Computed values

Within DFT-r2SCAN, triclinic RuMo₂Se₄ in P1̄ (nonmagnetic calculation) is found to have an enthalpy of formation of -0.68 eV/atom.
monoclinic SrLaTiMoO₆ in P2₁ was studied in DFT-r2SCAN, where its max. atomic moment equals 1.42 Bohr magnetons, its magnetisation μ_0M equals 0.00 T and its energy advantage of parallel spin alignment over the best alternative arrangement equals -84.3 meV per magnetic atom.
In(OH)2F·H2O in P21 was studied in r2SCAN+rVV10, where its enthalpy of formation equals -1.52 eV/atom.
rhombohedral CaPdCl₆ in R3̄ was studied in r2SCAN+rVV10, where its volume equals 23.7 Å^3/atom.